DFT results

monoclinic BiGaO$_{3}$(001) slab [P2$_{1}$/c, no. 14], d$_{slab}$ = 11.3 Å
functional: HISS+SOC
conduction band minimum below the vacuum level: 2.51 eV

orthorhombic YAsS(010) slab [Pnma, no. 62], d$_{slab}$ = 7.5 Å
functional: SCAN+rVV10
conduction band minimum below the vacuum level: 4.46 eV